Simulation summary

Q: What does AM05 give for PbHg6Te7 (R3m, No. 160) (remark: doubtful: it includes the strain energy of another functional's geometry)?
A: The formation energy is -0.2 eV per atom.

Q: What does PET-OMAD-S (machine-learned potential) give for V2MoSi5C8 (R3m)?
A: The shear modulus (Hill average) is 99.21 GPa, the Young's modulus (Hill average) is 257.0 GPa, the elastic constant C11 is 368.5 GPa, the elastic constant C12 is 127.3 GPa, the elastic constant C13 is 116.2 GPa and the elastic constant C33 is 428.8 GPa.